When ZrVSe<sub>4</sub> (C2/m) is calculated with HISS, the magnetization M is 0.2 μB per atom.

We ran AM05 on TaNi<sub>2</sub>Si<sub>2</sub> (I4/mmm) (remark: without LO-TO splitting) and found that its top zone-centre optical mode is 568 cm-1.

We ran PET-MAD-S 1.6 (machine-learned potential) on Nb<sub>4</sub>AuAlC<sub>2</sub> (P-6m2) and found that its C<sub>44</sub> is 89.47 GPa, its isotropic Poisson ratio (VRH) is 0.299, its polycrystalline longitudinal sound velocity is 5.773 km/s, its transverse wave speed c<sub>T</sub> in a polycrystalline solid is 3.091 km/s and its θ<sub>D</sub>^el is 419.7 K.

We ran PET-MAD-S 1.6+D3(BJ) (machine-learned potential) on NaHgSbS4 (I-4) and found that its cell volume per atom is 28 Å³ per atom.